Calculated properties

Within PET-MAD-S 1.6 (machine-learned potential), the (11-20) surface of MgZnTe2 in P3m1 (6.6 Å film) is found to have a surface energy σ of 0.34 J m-2.
a Cs$_4$FP(100) slab in Pmn2$_1$ (t$_{film}$ = 11.4 Å) was studied in DFT (PBE) (remark: doubtful: it includes the strain energy of another functional's geometry), where its surface energy σ equals 0.15 J m-2.
Within DFT (LDA), a SnTi$_3$(111) slab in Pm$\bar{3}$m (t$_{film}$ = 9.6 Å) (remark: doubtful: it includes the strain energy of another functional's geometry) is found to have a surface energy σ of 1.66 J m-2.
In the lab, TaC (phase not stated) shows a mean surface energy of 1.29 J/m² (1373 K). The (110) surface of rock-salt TaC in Fm-3m (4.7 Å film) was studied in r2SCAN+D3(BJ), where its surface energy σ equals 4.06 J m-2.
Within DFT (PBEsol), a Cu3Au-type Ni$_3$Pt(111) slab (t$_{film}$ = 8.3 Å) is found to have a surface energy σ of 2.09 J m-2.
Within DFT (r2SCAN), an Al$_3$Cu(010) slab in R$\bar{3}$m (t$_{film}$ = 7.0 Å) (remark: doubtful: it includes the strain energy of another functional's geometry) is found to have a surface energy σ of 1.09 J m-2.
Within PBE+D3(BJ), a BaCdFSb(100) slab in P4/nmm (t$_{film}$ = 4.6 Å) (remark: doubtful: it includes the strain energy of another functional's geometry) is found to have a surface energy σ of 0.63 J m-2.
an AlAs$_3$Ga$_2$(010) slab in Imm2 (t$_{film}$ = 12.1 Å) was studied in DFT (r2SCAN), where its surface energy σ equals 0.70 J m-2.
Within CHGNet 0.3.0 (machine-learned potential), the (10-10) surface of FeSb in P63/mmc (3.4 Å film) is found to have a surface energy σ of 0.76 J m-2.
a Bi$_2$SSb$_2$Te$_5$(010) slab in Cm (t$_{film}$ = 8.5 Å) was studied in PET-MAD-S 1.6 (machine-learned potential), where its surface energy σ equals 0.21 J m-2.
The (11-20) surface of MgZnSe2 in R3m (4.1 Å film) was studied in PBEsol+D3, where its surface energy σ equals 0.61 J m-2.
a BiIn(100) slab in P4/nmm (t$_{film}$ = 9.8 Å) was studied in RPBE, where its surface energy σ equals 0.30 J m-2.